Task: estimate the r²SCAN result for Gd2Ag (space group I4/mmm).
Answer: n(Gd 5d) per atom summed over filled states 2.2, Gd 5d-band center vs. EF (occupied states) -1.49 eV, n(Gd 4f) per atom summed over filled states 7.0, Gd 4f-band center vs. EF (occupied states) -5.81 eV, n(Ag 4d) per atom summed over filled states 9.7 and Ag 4d-band center vs. EF (occupied states) -5.18 eV

Q: What does r²SCAN give for CaRhSn5 (space group P4/mmm)?
A: The n(Rh 4d) per atom summed over filled states is 8.5, the Rh 4d-band center vs. EF (occupied states) is -2.88 eV, the n(Sn 5s) per atom summed over filled states is 1.6, the Sn 5s-band center vs. EF (occupied states) is -7.24 eV, the n(Sn 5p) per atom summed over filled states is 2.6 and the Sn 5p-band center vs. EF (occupied states) is -3.35 eV.

Q: What does r2SCAN+rVV10 give for Rb4HgP2S8 (space group P-1)?
A: The n(Rb 4p) per atom summed over filled states is 6.0, the Rb 4p-band center vs. VBM (occupied states) is -10.06 eV, the n(Hg 5d) per atom summed over filled states is 9.9, the Hg 5d-band center vs. VBM (occupied states) is -6.87 eV, the n(P 3p) per atom summed over filled states is 2.8 and the n(S 3p) per atom summed over filled states is 4.8.

Task: estimate the r²SCAN result for Ca2YAg (space group P4mm).
Answer: n(Y 4d) per atom summed over filled states 2.3, Y 4d-band center vs. EF (occupied states) -1.20 eV, n(Ag 4d) per atom summed over filled states 9.8 and Ag 4d-band center vs. EF (occupied states) -5.15 eV

Task: estimate the r²SCAN result for Tl3Sc2US6 (space group C2/m).
Answer: n(Tl 6s) per atom summed over filled states 1.9, Tl 6s-band center vs. VBM (occupied states) -5.77 eV, n(Tl 6p) per atom summed over filled states 0.9, n(Sc 3d) per atom summed over filled states 1.6, n(U 6d) per atom summed over filled states 2.1 and n(U 5f) per atom summed over filled states 3.1

Task: estimate the r2SCAN+rVV10 result for Na2Ni(CN)4·3H2O (space group P-1).
Answer: n(Ni 3d) per atom summed over filled states 8.6, Ni 3d-band center vs. VBM (occupied states) -1.69 eV, n(C 2p) per atom summed over filled states 2.5, C 2p-band center vs. VBM (occupied states) -4.00 eV, n(O 2p) per atom summed over filled states 5.0 and O 2p-band center vs. VBM (occupied states) -4.52 eV

Task: estimate the r²SCAN result for Ni5Si2 (space group Cccm).
Answer: n(Ni 3d) per atom summed over filled states 8.9, Ni 3d-band center vs. EF (occupied states) -2.20 eV, n(Si 3p) per atom summed over filled states 3.1 and Si 3p-band center vs. EF (occupied states) -4.94 eV

Task: estimate the r2SCAN+U result for AcMnGeO5 (space group C2/c).
Answer: n(Mn 3d) per atom summed over filled states 4.9, Mn 3d-band center vs. VBM (occupied states) -3.00 eV, n(Ac 6d) per atom summed over filled states 1.0, Ac 6d-band center vs. VBM (occupied states) -3.11 eV, n(Ac 5f) per atom summed over filled states 0.4 and Ac 5f-band center vs. VBM (occupied states) -2.64 eV

Q: What does r2SCAN+U+rVV10 give for MgMn3I8 (space group R-3m)?
A: The n(Mn 3d) per atom summed over filled states is 5.3, the Mn 3d-band center vs. VBM (occupied states) is -3.86 eV, the n(I 5p) per atom summed over filled states is 5.5 and the I 5p-band center vs. VBM (occupied states) is -1.94 eV.

Q: What does r²SCAN give for half-Heusler NbRhSn?
A: The n(Sn 5p) per atom summed over filled states is 2.9 and the Sn 5p-band center vs. VBM (occupied states) is -2.49 eV.

Task: estimate the r²SCAN result for CsBC3BrF9 (space group P213).
Answer: n(Cs 5p) per atom summed over filled states 6.0, Cs 5p-band center vs. VBM (occupied states) -5.70 eV, n(B 2p) per atom summed over filled states 2.1, B 2p-band center vs. VBM (occupied states) -3.21 eV, n(C 2p) per atom summed over filled states 1.6 and C 2p-band center vs. VBM (occupied states) -6.97 eV

Task: estimate the r²SCAN result for Tl2AgAlF6 (space group Fm-3m).
Answer: n(Tl 6s) per atom summed over filled states 1.9, Tl 6s-band center vs. VBM (occupied states) -2.62 eV, n(Tl 6p) per atom summed over filled states 0.4, Tl 6p-band center vs. VBM (occupied states) -3.90 eV, n(Ag 4d) per atom summed over filled states 9.9 and Ag 4d-band center vs. VBM (occupied states) -0.62 eV